{"formula": "gaseous SiBr⁺", "case": "singlet, cation of: bromosilylidyne radical", "xc": "ωB97X-D3(BJ)", "Si–Br distance [angstrom]": 2.096}
{"formula": "first transition state in the aqueous cleavage of the Si-Br bond of SiH3-Br by HF", "case": "3 further explicit waters, etchant at 1 mol/L, associative path; at this point: Si-F forms and 2 H transfers", "xc": "B3LYP-D4/C-PCM", "silicon–bromine separation along the bond to the leaving group [angstrom]": 2.324, "magnitude of the imaginary frequency ν‡ [1/cm]": 92, "Si-F distance (forming bond) [angstrom]": 2.471, "∠(incoming group···central atom–leaving group) [deg]": 179}
{"formula": "gas-phase SiBr4 + CH3 → SiBr3 + CH3Br abstraction transition state", "case": "via the spin-doublet route", "xc": "ωB97X-D3(BJ)", "breaking silicon–bromine bond distance [angstrom]": 2.54, "Si–Br Mayer BO (bond being broken)": 0.68, "C-Br distance (forming bond) [angstrom]": 2.08, "MBO of the forming C–Br bond": 0.71}
{"formula": "product complex (PC) for the ligand exchange SiBr4(g) + AlCl3(g) → SiBr3Cl(g) + AlBrCl2(g)", "case": "singlet spin state", "xc": "ωB97X-D3(BJ)", "length of the Si–Br bond that is cleaved in the reaction [angstrom]": 3.96, "Mayer bond index of the Si-Br bond that the reaction cleaves": 0.02, "length of the Al–Cl bond that is cleaved in the reaction [angstrom]": 3.88, "Mayer bond index of the Al-Cl bond that the reaction cleaves": 0.00, "d(Si–Cl) for the bond formed by the reaction [angstrom]": 2.00, "MBO of the Si–Cl bond that forms in the reaction": 1.33}
{"formula": "gaseous SiBrI3⁻", "case": "doublet, anion of: bromotriiodosilane", "xc": "ωB97X-D3(BJ)", "Si–Br distance [angstrom]": 2.273, "shortest centre–ligand Si–I bond distance [angstrom]": 2.493, "longest Si(center)–I(ligand) distance [angstrom]": 2.638, "smallest angle subtended at silicon by its bromine and iodine neighbours [deg]": 100, "largest bromine–silicon–iodine bond angle [deg]": 103, "smallest ∠(I–Si–I) [deg]": 102}
{"formula": "gaseous SiBr2I2", "xc": "PBE0-D3(BJ)", "Si-Br bond length [angstrom]": 2.20, "Si-I bond length [angstrom]": 2.42}
{"formula": "reactant-complex minimum on the gas-phase potential energy surface for the silylation ScBr3 + Si2H6 → Sc(SiH3)Br2 + SiH3Br", "case": "singlet spin state", "xc": "ωB97X-D3(BJ)", "d(Si–Br) for the bond formed by the reaction [angstrom]": 3.57, "MBO of the Si–Br bond that forms in the reaction": 0.03}
{"formula": "second transition state in the aqueous cleavage of the Si-Br bond of SiH3-Br by acid hydrolysis with H3O⁺", "case": "3 further explicit waters, etchant at 1 mol/L, associative path; at this point: Si-Br breaks and H transfer", "xc": "B3LYP-D4/C-PCM", "silicon–bromine separation along the bond to the leaving group [angstrom]": 3.014, "magnitude of the imaginary frequency ν‡ [1/cm]": 432}